DFT results

With optB88-vdW//rev-vdW-DF2, we obtain for the dissociation of adsorbed cyclo[CH(O)CHCHCHCH] into adsorbed Cp and O on Cu(111) (remark: the same calculation in rev-vdW-DF2 missed its lab check) an activation barrier from the adsorbed reactant of 0.35 eV.
Calculations on dissociation of adsorbed Al(CH$_{3}$)$_{2}$ into adsorbed Al(CH$_{3}$) and CH$_{3}$ on the (101) surface of θ-CuAl$_{2}$, Al/Cu-terminated with RPBE//rev-vdW-DF2 yield an activation barrier from the adsorbed reactant of 0.63 eV.
With r²SCAN+rVV10//rev-vdW-DF2, we obtain for CH$_{3}$C(O)$_{2}$CHC(CH$_{2}$)O* dissociation to CH$_{3}$C(O)$_{2}$CHC(CH)O* + H* at the (100) surface of iridium (remark: the same calculation in rev-vdW-DF2 missed its lab check) an activation barrier from the adsorbed reactant of 0.68 eV.
With optB88-vdW//rev-vdW-DF2, we obtain for H$_{2}$* → 2 H* on Si-terminated WSi$_{2}$(112) (tetragonal phase) at 8.0 Cl nm⁻² precoverage (A = 1.24 nm²) (remark: the same calculation in rev-vdW-DF2 missed its lab check on clean surfaces' barriers; the surface itself rearranges; the layer has a lower arrangement that the search missed; may include a further rebuilding of the surface; the saddle is mainly another motion than the bond's breaking) an activation barrier from the adsorbed reactant of 0.71 eV.
Calculations on the reaction Ru(cymene)(tmm)* → Ru(CH2C(CH)CH2)(cymene)* + H* on Ru(0001) precovered with 7.5 CO per nm² (1.59 nm² cell, cymene: p-cymene, tmm: trimethylenemethane) with r²SCAN+rVV10//rev-vdW-DF2 (remark: the same calculation in rev-vdW-DF2 missed its lab check on clean surfaces' barriers; a lower path may have been missed) yield an activation barrier from the adsorbed reactant of 0.32 eV.
With RPBE//rev-vdW-DF2, we obtain for the reaction Co(tmeda)Cl2* → Co(CH3N(CH2)CH2CH2N(CH3)CH3)Cl2* + H* on Co/Si-terminated CoSi(100) precovered with 3.8 I per nm² (1.56 nm² cell, tmeda: tetramethylethylenediamine) (remark: the search may have missed a lower arrangement of the layer) an activation barrier from the adsorbed reactant of 2.21 eV.
With r²SCAN+rVV10//rev-vdW-DF2, we obtain for the reaction AlH3(N(CH3)3)* → AlH3* + N(CH3)3* on Al-terminated Al3Ta(110) precovered with 17.2 Al per nm² (1.4 nm² cell) (remark: the same calculation in rev-vdW-DF2 missed its lab check on clean surfaces' barriers) an activation barrier from the adsorbed reactant of 1.06 eV, an energy of the transition state relative to the gas-phase reactant of 0.04 eV and an energy of the transition state less that on the clean surface, both relative to the gas of 1.17 eV.
Calculations on CH$_{3}$CCH* dissociation to CH$_{3}$CC* + H* at the (110) surface of tungsten with rev-vdW-DF2 (remark: this method missed its lab check) yield an activation barrier from the adsorbed reactant of 1.12 eV and an energy of the transition state relative to the gas-phase reactant of -3.29 eV.
With rev-vdW-DF2, we obtain for the elementary step Si$_{2}$Cl$_{6}$* → SiCl$_{2}$SiCl$_{3}$* + Cl* on NiSi(111) (Ni/Si termination) precovered with 5.2 Cl nm⁻² (A = 1.16 nm²) (remark: this method missed its lab check on clean surfaces' barriers; the barrier may be too high, as the path starts above the reactants' lowest state; the layer rearranges into a higher form than its reference, and a lower one may exist; the search may have missed a lower arrangement of the layer) an activation barrier from the adsorbed reactant of 1.54 eV, an energy of the transition state relative to the gas-phase reactant of 1.07 eV and an energy of the transition state less that on the clean surface, both relative to the gas of 1.20 eV.
With RPBE//rev-vdW-DF2, we obtain for the reaction CHC(C)CC* → CCCC* + CH* on Al/Ru-terminated RuAl(110) an activation barrier from the adsorbed reactant of 0.39 eV.
Calculations on the reaction CoCp(CO)2* → CoCp(CO)* + CO* on Si-terminated CoSi2(111) precovered with 8.1 H per nm² (A = 1.49 nm²) with RPBE//rev-vdW-DF2 (remark: the layer has a lower arrangement that the search missed; the reactant is unbound in this method, so this means little) yield an activation barrier from the adsorbed reactant of 0.86 eV.
With r²SCAN+rVV10//rev-vdW-DF2, we obtain for the reaction Mo((CH3)3CN)2(N(CH3)2)2* → Mo((CH3)3CN)2(N(CH3)2)* + N(CH3)2* on Si-terminated tetragonal MoSi2(112) precovered with 4.8 Cl per nm² (1.65 nm² cell) (remark: the same calculation in rev-vdW-DF2 missed its lab check on clean surfaces' barriers; the surface itself rearranges; the layer rearranges into a higher form than its reference, and a lower one may exist) an activation barrier from the adsorbed reactant of 1.30 eV.